Calculated properties

When the Li interstitial (Liᵢ) in AgCuHgSnSe₄ (space group I4̄, No. 82) is calculated with a hydrogen-like model (on r2SCAN's band mass) (remark: a hydrogen-like estimate), the defect's donor level, below the conduction-band bottom is 0.00 eV and the defect's deepest level, from the nearer band edge is 0.00 eV. We ran r2SCAN+rVV10 on Sc3TlB (space group Pm-3m) and found that its elongation of the equilibrium shape is 1, its flatness of the equilibrium shape is 1, its share of the equilibrium shape on its main form of face is 65 %, its mean surface energy of the equilibrium shape is 1.508 J/m², its formation energy of a 5 nm particle is -0.197 eV per atom and its sphericity of the equilibrium shape is 0.91.